DFT results

compound, space group, method, result
Mg2HfIn4, Cmmm, r2SCAN meta-GGA, states at the Fermi level per eV per atom of its element (Hf 5d) 1.00; states at the Fermi level per eV per atom of its element (In 5s) 0.052; states at the Fermi level per eV per atom of its element (In 5p) 0.26
hexagonal Cu2Ir3Y, No. 191, r2SCAN meta-GGA, states at the Fermi level per eV per atom of its element (Y 4d) 0.14; states at the Fermi level per eV per atom of its element (Ir 5d) 0.90; states at the Fermi level per eV per atom of its element (Cu 3d) 0.20
orthorhombic SnCo2Zr2, No. 65, r2SCAN meta-GGA, states at the Fermi level per eV per atom of its element (Zr 4d) 0.85; states at the Fermi level per eV per atom of its element (Co 3d) 0.41; states at the Fermi level per eV per atom of its element (Sn 5s) 0.048; states at the Fermi level per eV per atom of its element (Sn 5p) 0.27
orthorhombic ZnSr3As3, No. 64, r²SCAN+rVV10, states at the Fermi level per eV per atom of its element (Sr 4d) 0.23; states at the Fermi level per eV per atom of its element (Zn 3d) 0.046; states at the Fermi level per eV per atom of its element (As 4s) 0.006; states at the Fermi level per eV per atom of its element (As 4p) 1.21